Computed values

Compound & System & Method & Remark & Result \\
\hline
Rh in place of one Ni atom 1.7 Å below the ferromagnetic Ni(100) surface & - & r²SCAN+rVV10 on rescaled rev-vdW-DF2 geometries & the same calculation in rev-vdW-DF2 missed its lab check on pure metals & E_sub (Rh from Rh(s), Ni to FM Ni(s)) 0.09 eV; segregation energy E_seg with respect to the same type of site at a depth of 5.2 Å (negative if this site is favoured) 0.01 eV \\
In on Zr's site in amorphous Ni50Zr50 & mean over sites & PBEsol on r²SCAN geometries & not checked against measurements; a learned potential made the glass; only 2 sites gave a value & substitution energy with bulk In and bulk Zr as reference states -0.14 eV \\
Zn at an W site in a-W50Si20N30 & mean over sites & RPBE on r²SCAN geometries & not checked against measurements; a learned potential made the glass; the glass settled further at some sites & substitution energy with bulk Zn and bulk W as reference states 1.03 eV \\
substitutional Ta at the Si site 1.9 Å below the Co/Si-terminated CoSi2(110) surface & - & rev-vdW-DF2 & this method missed its lab check on pure metals & ΔE_sub (Ta from Ta(s), Si to Si(s)) 0.29 eV; segregation energy E_seg with respect to the same type of site at a depth of 3.8 Å (negative if this site is favoured) -0.20 eV \\
single antimony atom substituted into the molybdenum lattice 5.2 Å beneath the (111) face & - & rev-vdW-DF2 & this method missed its lab check on pure metals & reaction energy of Sb-for-Mo substitution by SbH3 gas, with 3/2 H2(g) and solid Mo as by-products -0.30 eV \\
substitutional Ag at the Ni site 1.4 Å below the Al-terminated NiAl(100) surface & - & RPBE on rescaled rev-vdW-DF2 geometries & the same calculation in rev-vdW-DF2 missed its lab check on pure metals; the clean slab may be magnetic; metastable, as a structure with a displaced host atom lies lower & E_sub (Ag from Ag(s), Ni to FM Ni(s)) 1.55 eV \\
Bi on Zr's site in amorphous Ni50Zr50 & mean over sites & PBEsol on r²SCAN geometries & not checked against measurements; a learned potential made the glass; only 2 sites gave a value & substitution energy with bulk Bi and bulk Zr as reference states 0.19 eV \\
Ir in place of one Si atom 5.0 Å below the Ni/Si-terminated NiSi(010) surface & axes b < a < c & rev-vdW-DF2 & this method missed its lab check on pure metals & ΔE_sub (Ir from Ir(s), Si to Si(s)) 2.37 eV \\
Zn substituting for one Si atom at a depth of 5.0 Å in Si/Ti-terminated TiSi(210) & axes b < c < a & BEEF-vdW on rescaled rev-vdW-DF2 geometries & the same calculation in rev-vdW-DF2 missed its lab check on pure metals & ΔE_sub (Zn from Zn(s), Si to Si(s)) 1.28 eV \\
S_Mo in MoSi2(110) (tetragonal, Mo/Si termination, site depth 2.3 Å) & S relaxes off the site & rev-vdW-DF2 & this method missed its lab check on pure metals & substitution energy of S for Mo (S referenced to gas-phase H2S minus H2, Mo to solid Mo) 3.37 eV; segregation energy E_seg with respect to the same type of site at a depth of 4.6 Å (negative if this site is favoured) -1.19 eV \\
Al-terminated RuAl(100) slab with Ir substituted at one Al site 2.8 Å below the surface & - & RPBE on rescaled rev-vdW-DF2 geometries & the same calculation in rev-vdW-DF2 missed its lab check on pure metals & ΔE_sub (Ir from Ir(s), Al to Al(s)) 2.02 eV; segregation energy E_seg with respect to the same type of site at a depth of 5.8 Å (negative if this site is favoured) -0.07 eV \\
Ta-for-N substitution at one site in the top plane of the N-terminated epsilon-TaN(10-11) surface & Ta relaxes off the site & rev-vdW-DF2 & this method missed its lab check on pure metals & substitution energy of Ta for N, Ta from solid Ta, N returned to gaseous NH3 minus 3/2 H2 3.96 eV \\
Sn_Ti defect at a depth of 0.6 Å in Si/Ti-terminated C54-TiSi2(131) & axes a < b < c, Sn relaxes off the site & r²SCAN+rVV10 on rescaled rev-vdW-DF2 geometries & the same calculation in rev-vdW-DF2 missed its lab check on pure metals & substitution energy referenced to solid α-Sn and solid Ti 2.72 eV; segregation energy E_seg with respect to the same type of site at a depth of 4.6 Å (negative if this site is favoured) -1.67 eV \\
Si-terminated NbSi2(10-12) slab with Ir substituted at one Si site 0.4 Å below the surface & - & r²SCAN+rVV10 on rescaled rev-vdW-DF2 geometries & the same calculation in rev-vdW-DF2 missed its lab check on pure metals & ΔE_sub (Ir from Ir(s), Si to Si(s)) 1.13 eV; segregation energy E_seg with respect to the same type of site at a depth of 4.1 Å (negative if this site is favoured) -0.41 eV \\
Ti on one N site 2.1 Å below the TiN(100) surface & Ti relaxes off the site & RPBE on rescaled rev-vdW-DF2 geometries & the same calculation in rev-vdW-DF2 missed its lab check on pure metals; metastable, as a structure with a displaced host atom lies over 1 eV lower & substitution energy of Ti for N, Ti from solid Ti, N returned to gaseous NH3 minus 3/2 H2 8.41 eV \\
Be at an Pd site in a-Pd80Si20 & mean over sites & r²SCAN & not checked against measurements; a learned potential made the glass & substitution energy with bulk Be and bulk Pd as reference states 0.09 eV \\
Sc-terminated ScSi(010) slab with N substituted at one Sc site 4.8 Å below the surface & axes c < a < b, N relaxes off the site & rev-vdW-DF2 & this method missed its lab check on pure metals; run without spin, though it may be magnetic; metastable, as the impurity lies lower away from the site & reaction energy of N-for-Sc substitution by NH3 gas, with 3/2 H2(g) and solid Sc as by-products 3.58 eV \\
B at an Ta site in a-Ru37Ta37N26 & mean over sites & r²SCAN & not checked against measurements; a learned potential made the glass; only 2 sites gave a value & substitution energy with bulk B and bulk Ta as reference states 2.02 eV \\
substitutional Ir at the Co site 4.1 Å below the Al/Co-terminated CoAl(110) surface & - & RPBE on rescaled rev-vdW-DF2 geometries & the same calculation in rev-vdW-DF2 missed its lab check on pure metals & E_sub (Ir from Ir(s), Co to FM Co(s)) -0.67 eV \\
In on W's site in amorphous Ta40W35Si25 & mean over sites & r²SCAN & not checked against measurements; a learned potential made the glass; only 2 sites gave a value & substitution energy with bulk In and bulk W as reference states 1.27 eV \\
Ru-site V in amorphous Ru50Ti50 & mean over sites & r²SCAN & not checked against measurements; a learned potential made the glass & substitution energy with bulk V and bulk Ru as reference states 0.56 eV \\
Ir-doped Ru(10-11) (one substitutional Ir in the topmost layer) & - & BEEF-vdW on rescaled rev-vdW-DF2 geometries & the same calculation in rev-vdW-DF2 missed its lab check on pure metals & ΔE_sub (Ir from Ir(s), Ru to Ru(s)) -0.37 eV; segregation energy E_seg with respect to the same type of site at a depth of 4.4 Å (negative if this site is favoured) -0.16 eV \\
Be on Ti's site in amorphous TiB2 & mean over sites & r²SCAN & not checked against measurements; a learned potential made the glass & substitution energy with bulk Be and bulk Ti as reference states 2.47 eV \\
Ir in place of one Si atom 4.6 Å below the Si-terminated NiSi2(111) surface & - & rev-vdW-DF2 & this method missed its lab check on pure metals & ΔE_sub (Ir from Ir(s), Si to Si(s)) -0.09 eV \\